Simulation summary

## substrate-free HfO₂ film with a thickness of 8 cation layers, cut parallel to the (011) plane of the polar Pca21 crystal, [001] polar axis, 1×2 in-plane cell, 1 OH⁻ per 74 Å² cell bound to the positive side, each balanced by one H⁺ bound to the negative side
PBEsol on r2SCAN+rVV10 geometries results
remark: not checked against measurements; includes the effect of the field from its faces' net charge; rough, as the bare film leaves this phase
adsorption energy ΔE_ads of H₂O on the bare slab, normalized per pair of surface charges added (negative if stabilizing): 0.634 eV

## substrate-free Hf₀.₅Zr₀.₅O₂ film with a thickness of 2 cation layers, cut parallel to the (001) plane of the polar Pca21 crystal, polar axis c, Hf and Zr in alternate planes, 1×2 cell, with 1 × (O²⁻ added on the positive face and O²⁻ taken off on the negative face) per 53 Å² cell, faces named by its polarization as cut
LDA on r2SCAN+rVV10 geometries results
remark: not checked against measurements; the film left that phase as it relaxed, and what it became depends on the search; rough, as the bare film leaves this phase
E(film with charges on its faces) − E(bare film), per charge pair: -1.495 eV

## a free-standing (001) film of 4 cation layers cut from polar orthorhombic (Pca21) ZrO2, polar axis c, with 2 H2O taken up on each face per 27 Å² cell, faces named by its polarization as cut
LDA on r2SCAN+rVV10 geometries results
remark: the same calculation in r2SCAN+rVV10 missed its lab check; the film left that phase as it relaxed, and what it became depends on the search; rough, as the bare film leaves this phase
E_ads per H₂O on the clean slab (negative if exothermic): -1.901 eV